HSE06 hybrid DFT predicts that near-interfacial V_O defect containing 2 added F atoms, a-Al2O3 on a-In3GaZn2O8 (0.4 Å from interface 1 on the amorphous In3GaZn2O8 side) (remark: one site in one model; shallow levels aren't counted) has a stable charge across the gap of amorphous In3GaZn2O8 of 0.00 e.

r2SCAN meta-GGA predicts that O vacancy with added H near the amorphous HfO2/amorphous In3GaZn2O8 interface (0.0 Å from interface 2 on the amorphous HfO2 side) (remark: one site in one model; shallow levels aren't counted; the passivant doesn't stay bonded at the defect; includes a wider rearrangement of the stack) has a stable charge across the gap of amorphous In3GaZn2O8 of 3 e.